DFT results

uncovered (110) face of tungsten, surface W atom (bonded to 10 W, and to Cl of the adsorbate; level with the adsorbate-free surface's top heavy atom; one of 2 alike) beside reacted SiH3Cl (split into SiH3 (on W) and Cl (on W)), coverage 0.88 per nm² | r2SCAN+rVV10 (remark: other products may be lower) | minimum W–W bond length: 2.68 angstrom | maximum W–W bond length: 3.19 angstrom | W–Cl bond length to the adsorbate: 2.49 angstrom